{"compound": "W2Ru3Pt3", "space_group": "P-6m2", "method": "DFT-PBEsol", "DOS within ~0.2 eV of E_F [states/eV per atom]": 0.647, "Voigt–Reuss–Hill shear modulus [GPa]": 158.7, "aggregate Young's modulus Y (VRH) [GPa]": 411.0, "elastic constant C11 [GPa]": 525.9, "elastic constant C12 [GPa]": 240.0, "elastic constant C13 [GPa]": 212.2}
{"compound": "RbRaF6", "space_group": "Pm-3", "system": "-1% uniaxial strain along [001]", "method": "DFT (r2SCAN)", "lowest optical-branch frequency at the BZ center (negative for an imaginary mode) [1/cm]": 70.85}
{"compound": "AgSbS", "space_group": "C2/m", "system": "at 1.5 GPa", "method": "DFT-PBEsol", "lowest optical-branch frequency at the BZ center (negative for an imaginary mode) [1/cm]": 32.23}
{"compound": "CoNi2InSb", "space_group": "P3m1", "method": "MS-PBEl", "formation energy per atom [eV per atom]": -0.02}
{"compound": "KRbCdFCl3", "space_group": "Imm2", "method": "DFT (r2SCAN)", "ρ_calc [g cm⁻³]": 3.211, "average nearest-neighbour interatomic distance [Å]": 2.671, "a-axis length [Å]": 4.411, "b [Å]": 5.182, "lattice parameter c [Å]": 16.40, "average bond length from Rb to its 9 closest atoms [Å]": 3.371}
{"compound": "Na2PdO3", "space_group": "C2/m", "method": "DFT-PBEsol", "lowest optical-branch frequency at the BZ center (negative for an imaginary mode) [1/cm]": 131.1, "mean clamped-ion dielectric constant": 6.132, "n_avg (long-wavelength limit, mean over directions)": 2.476}
{"compound": "MgIr2In", "space_group": "P4/mmm", "method": "vdW-DF2", "DOS within ~0.2 eV of E_F [states/eV per atom]": 0.346, "⟨v_F⟩ [10⁵ m/s]": 7.458}
{"compound": "ordered Na0.5Li1.5BeS2", "space_group": "Cm", "method": "optB88-vdW", "remark": "doubtful: it includes the strain energy of another functional's geometry", "Na2BeS2–Li2BeS2 mixing energy (Ibam endmembers as reference) [meV atom⁻¹]": 14.88}
{"compound": "Rb2LiIrBr6", "space_group": "P-3m1", "system": "(11-20) in-plane biaxial strain of +2.4%", "method": "DFT (r2SCAN)", "a-axis length [Å]": 7.515, "lattice parameter c [Å]": 6.597, "ρ_calc [g cm⁻³]": 4.444, "average nearest-neighbour interatomic distance [Å]": 2.749, "shortest Br–X distance (X in the first shell) [Å]": 2.513, "maximum distance from Br to its first-shell neighbors [Å]": 2.746}
{"compound": "ordered GeS0.5Te0.5", "space_group": "Cm", "system": "(100) in-plane biaxial strain of +0.5%", "method": "hybrid DFT (HSE06)", "computed minimum vertical band gap [eV]": 1.087, "strain energy [meV atom⁻¹]": 0.283, "direction-averaged in-plane stress σ_ip (positive for tension) [GPa]": 0.415}
{"compound": "MgPbSn4Se6", "space_group": "P2/m", "method": "DFT (r2SCAN)", "shortest Mg–X distance (X in the first shell) [Å]": 2.794, "maximum distance from Mg to its first-shell neighbors [Å]": 2.872}
{"compound": "NbNiAs", "space_group": "P-62m", "method": "MS2", "DOS within ~0.2 eV of E_F [states/eV per atom]": 0.568}